Calculated properties

r2SCAN meta-GGA run on ZnMgGe2As4 (Pc) (remark: without LO-TO splitting) finished: highest zone-center phonon = 307 cm-1
HSE06 hybrid DFT run on KRbCrH5 (Pmmm) (remark: not the ground state) finished: highest zone-centre vibration of the computed cell = 1542 cm⁻¹, largest spin moment on one atom = 2.398 μB, energy of mixing from Rb2CrH5 and K2CrH5 in the P4/mmm structure = 0.032 meV/atom
GGA-PBEsol run on Zn2HgS2Te (Imm2) finished: volume = 24 Å³/atom
TM run on Ag2Hf (P6/mmm) finished: density of states within about 0.2 eV of the Fermi level = 0.599 states/eV per atom, mean Fermi velocity = 5.278 10⁵ m/s
optB88-vdW run on MoSnS3Te (P3m1), at 4 GPa finished: volume = 22 Å³/atom
r2SCAN meta-GGA run on Ga3B4P7 (I-4m2) finished: hole mass (harmonic mean over directions) = 0.252 m_e
HSE03 run on GaAl2Ag3Au3Y3 (Imm2), +3.6% strain applied along the [001] axis finished: calculated band gap = 0.0 eV
GGA-PBEsol run on CaCsCO3F (P-6m2), using the CsPbCO3F cell parameters finished: lowest optical phonon at the zone centre (negative if imaginary) = -148.8 cm⁻¹, mean electronic relative permittivity = 2.563, long-wavelength refractive index (mean over directions) = 1.601, birefringence (extraordinary less ordinary index) = -0.119
DFT-LDA run on LiNbOsSi (F-43m) finished: lowest optical phonon at the zone centre (negative if imaginary) = 219.6 cm⁻¹
rVV10 run on AlSc2GaN4 (Cm) (remark: doubtful: it includes the strain energy of another functional's geometry) finished: formation energy = -1.2 eV/atom
HSE06 hybrid DFT run on PbK2I4 (C2/m) finished: formation energy = -1.3 eV/atom
DFT-LDA run on NiCoTe4 (P2_1/c) (remark: doubtful: it includes the strain energy of another functional's geometry) finished: energy of mixing from NiTe2 and CoTe2 in the Pa-3 structure = -1.268 meV/atom
MS-PBEl run on GaW2Ta (P4/mmm), using the TaV2Ga cell parameters finished: density of states within about 0.2 eV of the Fermi level = 0.689 states/eV per atom, mean Fermi velocity = 3.935 10⁵ m/s
r²SCAN+SOC run on YGeS (P4/nmm) finished: density of states within about 0.2 eV of the Fermi level = 0.298 states/eV per atom
GGA-PBEsol run on AuLiC2 (P-6m2) finished: static dielectric constant = 9
r2SCAN meta-GGA run on SrLaCu2As2 (P-3m1) finished: volume = 22 Å³/atom